DFT results

## orthorhombic Li2CdI4 (lithium cadmium iodide) (space group Cmmm)
DD-RSH-CAM results
calculated band gap: 4.15 eV

## orthorhombic indium antimony telluride (In3SbTe2) (space group Immm)
r2SCAN+D3(BJ)+SOC results
density of states within about 0.2 eV of the Fermi energy: 0.286 states/eV per atom